Computed values

According to LDA, the (010) surface of InAl3AsBi3 (space group Cm) (8.9 Å film) has a CBM depth below vacuum of 4.09 eV.